Calculations on the Zr_{Hf}–Ta_{Hf} complex in hafnium oxide (Pca2₁, No. 29) (charge 0, spin 1/2, about C1 symmetry, nucleus: Hf with 7 O at 2.04 to 2.24 Å, 3.5 Å from the atom with the most spin) with HSE (remark: hardly checked against measurements for such a metal; the electron may be partly the host's own; the isotropic part lacks core polarization) yield a ¹⁷⁷Hf principal hyperfine coupling constant (smallest in magnitude) of 7.34 MHz, an intermediate-magnitude principal value of the ¹⁷⁷Hf hyperfine tensor of 7.86 MHz and a hafnium-177 hyperfine interaction tensor eigenvalue farthest from zero of 8.39 MHz.